compound, space group, theory, result
BaCa2YAu4, R-3m, DFT (r2SCAN), mean Bader atomic volume of barium 27.9 Å3; mean Bader atomic volume of calcium 14.5 Å3; mean Bader atomic volume of yttrium 15.6 Å3; mean Bader atomic volume of gold 34.1 Å3
Au6Pd3Pt, P21/m, DFT (r2SCAN), mean Bader atomic volume of palladium 15.1 Å3; mean Bader atomic volume of platinum 16.9 Å3; mean Bader atomic volume of gold 17.0 Å3
Mg2Pd3Sn3, P63/mcm, DFT (r2SCAN), mean Bader atomic volume of magnesium 6.0 Å3; mean Bader atomic volume of palladium 24.5 Å3; mean Bader atomic volume of tin 23.9 Å3
Ca3Ge7Ru2, Cmmm, DFT (r2SCAN), mean Bader atomic volume of calcium 13.6 Å3; mean Bader atomic volume of ruthenium 21.5 Å3; mean Bader atomic volume of germanium 22.2 Å3
BaMg2PtAg, I4mm, DFT (r2SCAN), mean Bader atomic volume of barium 27.4 Å3; mean Bader atomic volume of magnesium 8.4 Å3; mean Bader atomic volume of platinum 41.4 Å3; mean Bader atomic volume of silver 37.1 Å3
Al2Ca2Ge2Sr, Immm, DFT (r2SCAN), mean Bader atomic volume of strontium 20.4 Å3; mean Bader atomic volume of calcium 15.9 Å3; mean Bader atomic volume of aluminum 20.9 Å3; mean Bader atomic volume of germanium 43.5 Å3
BaGa2Y, P4/mmm, DFT (r2SCAN), mean Bader atomic volume of barium 29.2 Å3; mean Bader atomic volume of yttrium 17.7 Å3; mean Bader atomic volume of gallium 32.1 Å3
SrRh2Ga3, P6/mmm, DFT (r2SCAN), mean Bader atomic volume of strontium 18.5 Å3; mean Bader atomic volume of rhodium 20.2 Å3; mean Bader atomic volume of gallium 16.8 Å3
Cl8Fe7O18Sb10, P-1, r²SCAN+U+rVV10, mean Bader atomic volume of iron 10.5 Å3; mean Bader atomic volume of antimony 21.2 Å3; mean Bader atomic volume of oxygen 13.7 Å3; mean Bader atomic volume of chlorine 28.4 Å3
ordered Pd3Ga0.5Al0.5, Cmmm, DFT (r2SCAN), mean Bader atomic volume of palladium 16.6 Å3; mean Bader atomic volume of gallium 11.4 Å3; mean Bader atomic volume of aluminum 6.3 Å3
MnRu2Ti3, P4/mmm, DFT (r2SCAN), mean Bader atomic volume of titanium 9.8 Å3; mean Bader atomic volume of manganese 17.1 Å3; mean Bader atomic volume of ruthenium 20.0 Å3
ordered YGa0.5Al0.5, P21/m, DFT (r2SCAN), mean Bader atomic volume of yttrium 18.5 Å3; mean Bader atomic volume of gallium 33.6 Å3; mean Bader atomic volume of aluminum 28.2 Å3